First-principles data

With DFT-r2SCAN, we obtain for H bound to the Rh vacancy in RhSi (Pnma, No. 62) (H adjacent to 1 Rh and 1 Si) a shortest H-Rh interatomic distance of 1.68 Å, a shortest H-Si interatomic distance of 1.72 Å and a H offset from the closest perfect-lattice Rh position (a vacancy) of 1.25 Å.
With DFT-r2SCAN, we obtain for the fcc Rh Σ7(321)[-111] symmetric tilt GB with H solute (interstitial impurity, 3.7 impurity atoms per nm²) a d_min(H-Rh) of 1.79 Å, a Bader charge of the H solute of -0.10 e and an expansion normal to the boundary relative to the clean boundary of 0.08 Å.